Calculated properties

* polar Pca2₁ phase of HfO2 with 6.25 cat.% Sc and compensating vacancies on 1.56% of O sites, (111) film at 0% biaxial strain, one quasi-random Hf30Sc2O63 cell, single domain, axis 1 the long one and 3 along the polarization as counted from fluorite: r2SCAN+rVV10 (remark: not checked against measurements) e33 -1.18 C m⁻², e31 -1.35 C m⁻², e32 -1.33 C m⁻², e15 -0.19 C m⁻², e24 0.62 C m⁻²
* polar orthorhombic HfO2 (No. 29) with 3.12% of the anions replaced by N and 1.56% of the O sites vacant to balance charge, stress-free, Hf32O61N2 cell, single domain, axis 1 the long one and 3 along the polarization as counted from fluorite: r2SCAN (remark: not checked against measurements) e33 -0.98 C m⁻², e31 -1.56 C m⁻², e32 -1.28 C m⁻², e15 -0.22 C m⁻², e24 0.61 C m⁻²
* wurtzite ZnO with Be on 25% of the cation sites, (0001) film at 0% biaxial strain, one quasi-random Zn36Be12O48 cell, single domain: PBEsol (remark: not checked against measurements) e33 1.06 C m⁻², e31 -0.58 C m⁻², e15 -0.42 C m⁻², e31,f -1.05 C m⁻²
* wz-AlN:Mg,Ta with 16.7% Mg and 8.33% Ta as percentages of all cation sites, stress-free, one quasi-random Al36Mg8Ta4N48 cell, single domain: r2SCAN (remark: not checked against measurements) e33 1.75 C m⁻², e31 -0.55 C m⁻², e15 -0.26 C m⁻², e31,f -1.22 C m⁻²
* polar Pca2₁ phase of Hf0.5Zr0.5O2 with 6.25 cat.% Sc and compensating vacancies on 1.56% of O sites, (111) film at 0% biaxial strain, one quasi-random Hf15Zr15Sc2O63 cell, single domain, axis 1 the long one and 3 along the polarization as counted from fluorite: r2SCAN (remark: not checked against measurements) e33 -1.10 C m⁻², e31 -1.54 C m⁻², e32 -1.48 C m⁻², e15 -0.24 C m⁻², e24 0.67 C m⁻²
* polar Pca2₁ phase of Hf0.5Zr0.5O2 with 6.25 cat.% Al and compensating vacancies on 1.56% of O sites, (001) film at -3% biaxial strain, one quasi-random Hf15Zr15Al2O63 cell, single domain, axis 1 the long one and 3 along the polarization as counted from fluorite: r2SCAN+rVV10 (remark: not checked against measurements) e33 -0.21 C m⁻², e31 -0.34 C m⁻², e32 -1.61 C m⁻², e15 0.06 C m⁻², e24 1.01 C m⁻²
* wz-AlN:Mg,Ta with 25% Mg and 12.5% Ta as percentages of all cation sites, stress-free, one quasi-random Al30Mg12Ta6N48 cell, single domain: r2SCAN+rVV10 (remark: not checked against measurements) e33 2.05 C m⁻², e31 -0.56 C m⁻², e15 -0.27 C m⁻², e31,f -1.55 C m⁻²
* wz-ZnO with a cation-site Be concentration of 8.33%, (0001) film at -2% biaxial strain, one quasi-random Zn44Be4O48 cell, single domain: r2SCAN+rVV10 (remark: not checked against measurements) e33 1.04 C m⁻², e31 -0.79 C m⁻², e15 -0.60 C m⁻², e31,f -1.27 C m⁻²
* polar Pca2₁ phase of Hf0.5Zr0.5O2 with 6.25 cat.% Ba and compensating vacancies on 3.12% of O sites, stress-free, one quasi-random Hf15Zr15Ba2O62 cell, single domain, axis 1 the long one and 3 along the polarization as counted from fluorite: PBEsol (remark: not checked against measurements) e33 -1.52 C m⁻², e31 -1.49 C m⁻², e32 -1.95 C m⁻², e15 -0.32 C m⁻², e24 0.53 C m⁻²
* polar Pca2₁ phase of Hf0.5Zr0.5O2 with 3.12 cat.% Ba and compensating vacancies on 1.56% of O sites, stress-free, one quasi-random Zr16Hf15BaO63 cell, single domain, axis 1 the long one and 3 along the polarization as counted from fluorite: r2SCAN (remark: not checked against measurements) e33 -1.35 C m⁻², e31 -1.88 C m⁻², e32 -1.80 C m⁻², e15 -0.32 C m⁻², e24 0.59 C m⁻²
* wurtzite AlN doped with O (6.25% of anion sites), charge-compensated by cation vacancies (2.08% of cation sites), (0001) film at 0% biaxial strain, Al47N45O3 cell, single domain: PBEsol (remark: not checked against measurements) e33 1.55 C m⁻², e31 -0.69 C m⁻², e15 -0.35 C m⁻², e31,f -1.17 C m⁻²
* polar Pca2₁ phase of HfO2 with 3.12 cat.% Mg and compensating vacancies on 1.56% of O sites, (111) film at +2% biaxial strain, one quasi-random Hf31MgO63 cell, single domain, axis 1 the long one and 3 along the polarization as counted from fluorite: r2SCAN+rVV10 (remark: not checked against measurements) e33 -1.25 C m⁻², e31 -2.25 C m⁻², e32 -1.58 C m⁻², e15 -0.38 C m⁻², e24 0.61 C m⁻²
* polar Pca2₁ phase of ZrO2 with 18.8 cat.% Sm and compensating vacancies on 4.69% of O sites, stress-free, one quasi-random Zr26Sm6O61 cell, single domain, axis 1 the long one and 3 along the polarization as counted from fluorite: HSE06 (remark: not checked against measurements; the polar phase is strongly distorted) e33 -0.19 C m⁻², e31 -0.80 C m⁻², e32 -0.76 C m⁻², e15 0.09 C m⁻², e24 0.52 C m⁻²
* wz-GaN with a cation-site B concentration of 4.17%, (0001) film at -3% biaxial strain, one quasi-random Ga46B2N48 cell, single domain: PBEsol (remark: not checked against measurements) e33 0.39 C m⁻², e31 -0.71 C m⁻², e15 -0.44 C m⁻², e31,f -0.80 C m⁻²
* polar Pca2₁ phase of HfO2 with 3.12 cat.% Sr and compensating vacancies on 1.56% of O sites, (001) film at 0% biaxial strain, one quasi-random Hf31SrO63 cell, single domain, axis 1 the long one and 3 along the polarization as counted from fluorite: r2SCAN (remark: not checked against measurements) e33 -1.27 C m⁻², e31 -1.74 C m⁻², e32 -1.54 C m⁻², e15 -0.31 C m⁻², e24 0.54 C m⁻²
* polar orthorhombic (Pca21) ZrO2 with Se on 1.56% of the anion sites, stress-free, Zr32O63Se cell, single domain, axis 1 the long one and 3 along the polarization as counted from fluorite: HSE06 (remark: not checked against measurements) e33 -1.50 C m⁻², e31 -2.10 C m⁻², e32 -1.90 C m⁻², e15 -0.35 C m⁻², e24 0.67 C m⁻²
* cation-codoped polar orthorhombic HfO2 containing Al (3.12% of cation sites) and Ta (3.12% of cation sites), stress-free, one quasi-random Hf30AlTaO64 cell, single domain, axis 1 the long one and 3 along the polarization as counted from fluorite: LDA (remark: not checked against measurements) e33 -1.53 C m⁻², e31 -1.55 C m⁻², e32 -1.45 C m⁻², e15 -0.23 C m⁻², e24 0.71 C m⁻²
* polar o-Hf0.25Zr0.75O2 with 3.12% of the cations replaced by Ge, stress-free, one quasi-random Zr24Hf7GeO64 cell, single domain, axis 1 the long one and 3 along the polarization as counted from fluorite: HSE06 (remark: not checked against measurements) e33 -1.50 C m⁻², e31 -2.29 C m⁻², e32 -1.74 C m⁻², e15 -0.42 C m⁻², e24 0.73 C m⁻²
* columnar-ordered Mg-substituted wurtzite ZnO (Mg on 25% of cation sites, filled columns parallel to the c axis), stress-free, Zn36Mg12O48 cell, single domain: r2SCAN (remark: not checked against measurements) e33 1.34 C m⁻², e31 -0.62 C m⁻², e15 -0.47 C m⁻², e31,f -1.32 C m⁻²
* wurtzite GaN with Ca on 4.17% of the cation sites and Nb on 2.08% of the cation sites, stress-free, one quasi-random Ga45Ca2NbN48 cell, single domain: r2SCAN+rVV10 (remark: not checked against measurements) e33 0.87 C m⁻², e31 -0.43 C m⁻², e15 -0.31 C m⁻², e31,f -0.69 C m⁻²
* cation-codoped polar orthorhombic ZrO2 containing La (6.25% of cation sites) and Ta (6.25% of cation sites), (001) film at -2% biaxial strain, one quasi-random Zr28La2Ta2O64 cell, single domain, axis 1 the long one and 3 along the polarization as counted from fluorite: r2SCAN (remark: not checked against measurements) e33 -1.00 C m⁻², e31 -1.12 C m⁻², e32 -1.73 C m⁻², e15 -0.07 C m⁻², e24 0.97 C m⁻²
* wurtzite Al0.75Sc0.25N doped with O (6.25% of anion sites), charge-compensated by cation vacancies (2.08% of cation sites), (0001) film at +3% biaxial strain, one quasi-random Al35Sc12N45O3 cell, single domain: LDA (remark: not checked against measurements) e33 3.31 C m⁻², e31 -0.62 C m⁻², e15 -0.11 C m⁻², e31,f -3.38 C m⁻²
* wz-AlN with a cation-site Sc concentration of 25%, stress-free, one quasi-random Al36Sc12N48 cell, single domain: PBEsol e33 2.36 C m⁻², e31 -0.75 C m⁻², e15 -0.28 C m⁻², e31,f -2.10 C m⁻²
* wurtzite Al0.75Sc0.25N with Y on 16.7% of the cation sites, (0001) film at +1% biaxial strain, one quasi-random Al28Sc12Y8N48 cell, single domain: r2SCAN (remark: not checked against measurements) e33 2.72 C m⁻², e31 -0.71 C m⁻², e15 -0.22 C m⁻², e31,f -2.56 C m⁻²